Simulation summary

Within PBEsol, the (101̄0) facet of hexagonal MgLaAg₂ in P6₃/mmc (t_film = 8.3 Å) is found to have a density of electronic states g(E) within roughly 0.2 eV on either side of the Fermi level of 0.800 states/eV per atom. Within optB88-vdW, a neutral ruthenium vacancy defect (v_Ru) (8-fold site) in tetragonal Ru₃CoAl₄ in P4/mmm (32-site supercell, all Δμ = 0 relative to the elemental phases) (remark: doubtful: it includes the strain energy of another functional's geometry) is found to have an E_form of 1.04 eV. Boron replacing carbon (B_C) in Hf₂TlC MAX phase (1/8 substitution) was studied in mBEEF, where its density of electronic states g(E) within roughly 0.4 eV on either side of the Fermi level equals 0.293 states/eV per atom. Within HSE06, the (100) facet of orthorhombic Al₂PAs in Pmn2₁ (t_film = 5.9 Å) is found to have a theoretical band gap of 1.89 eV. Within PBEsol, Li4SrBi2 in R-3m is found to have an electron effective mass of 0.32 m_0. Within AM05, the (010) facet of rhombohedral MgHg₄Te₅ in R3m (t_film = 6.9 Å) (remark: doubtful: the cell's symmetry or starting geometry may have kept it from a lower structure) is found to have a VBM depth below vacuum of 5.02 eV. Within HSE12, MnCo2Sn in Fm-3m is found to have a density of electronic states g(E) within roughly 0.4 eV on either side of the Fermi level of 0.362 states/eV per atom, a spin polarisation of the electronic states near the Fermi level of -51.34 % and a maximum atom-resolved spin moment of 4.250 μ_B. Experimentally, it has an ordered moment of 3.6 μB (L2_1, for Mn). Strontium replacing lanthanum (Sr_La) in tetragonal LaYRu₂Si₂ in P4mm (doped with 25% strontium) was studied in LDA, where its density of electronic states g(E) within roughly 0.4 eV on either side of the Fermi level equals 0.656 states/eV per atom. Within PBEsol, orthorhombic AuCu₃In in Imma is found to have a lowest optical phonon frequency at Γ (imaginary shown as negative) of 47.89 cm-1. Within HSE06, Be substituting for Mg in MgC2 in P42/mnm (12.5% Be) (remark: doubtful: the cell's symmetry or starting geometry may have kept it from a lower structure) is found to have a length of lattice vector a of 3.870 Å, a unit cell dimension c of 4.962 Å, an average bond length at the dopant site (2 nearest neighbors) of 1.754 Å and a volume change per atom of -2.740 %. Within optB88-vdW, the (001) facet of orthorhombic MnAu₂Sn₆ in Immm (t_film = 14.3 Å) (remark: doubtful: it includes the strain energy of another functional's geometry) is found to have a surface energy per unit area of 0.59 J m⁻². The (101̄0) facet of hexagonal Cu₂Si in P6̄2m (t_film = 15.9 Å) was studied in r2SCAN, where its work function equals 4.75 eV. orthorhombic Mg₅ZnGa₆ in Immm was studied in SevenNet-l3i5 (machine-learned potential) (remark: without LO-TO splitting), where its highest optical phonon frequency at Γ equals 213 cm-1. Within OFR2, orthorhombic TiNb₅Mo₆ in Immm is found to have a density of electronic states g(E) within roughly 0.4 eV on either side of the Fermi level of 0.900 states/eV per atom. The (010) facet of monoclinic RbNa₄I₅ in C2/m (t_film = 6.9 Å) was studied in HSE06, where its average nearest-neighbor distance equals 3.214 Å, its film thickness t from the outermost nuclear positions equals 5.426 Å and its min. internuclear distance equals 3.086 Å. Ga substituting for Ge in Cu2Sb-type MnAlGe in P4/nmm (1 in 8) was studied in PBEsol, where its density of electronic states g(E) within roughly 0.4 eV on either side of the Fermi level equals 0.503 states/eV per atom, its spin polarisation of the electronic states near the Fermi level equals -24.97 %, its total spin magnetic moment of the cell equals 15.51 μ_B and its maximum atom-resolved spin moment equals 1.940 μ_B. The (111) facet of L12 Fe₃Ni (t_film = 6.0 Å) was studied in r2SCAN (remark: doubtful: it includes the strain energy of another functional's geometry), where its surface energy per unit area equals 2.15 J m⁻². Within HSE06, tin replacing aluminum (Sn_Al) in tetragonal PtNi₃Al₄ in I4/mmm (1/16 substitution) is found to have a substitution energy E_sub of 1.64 eV. Within PBEsol, Hf substituting for Ag in AgAlTe2 in I-42d (1 in 10) (remark: doubtful) is found to have a substitution energy E_sub of 2.42 eV. orthorhombic Ag₂CuAl₂ in Imm2 was studied in PET-OMat-S (machine-learned potential) (remark: doubtful: it relaxed to a cell whose proportions differ from the given one's by over 8%), where its lowest optical phonon frequency at Γ (imaginary shown as negative) equals 96.40 cm-1. Within r2SCAN, manganese replacing rhodium (Mn_Rh) in tetragonal ScRh₂CoB in P4/mmm (1/12 substitution) is found to have a length of lattice vector a of 4.083 Å, a unit cell dimension c of 3.897 Å, an average bond length at the dopant site (2 nearest neighbors) of 1.985 Å and a volume change per atom of -0.207 %. Within r2SCAN, the (010) surface of CrIr5 in Cmmm (11.4 Å film) (remark: doubtful) is found to have a work function of 5.31 eV. Within PET-OMat-S (machine-learned potential), monoclinic Ir₂SbAsS₂ in P2₁ is found to have a bulk modulus B of 143 GPa. A thin (0001)-oriented layer of CrPd₃Cu₃ (≈11-Å-thick layer, indices in the ordered crystal's lattice basis) was studied in r2SCAN (remark: not the ground state), where its magnetization M equals 0.60 μB/atom.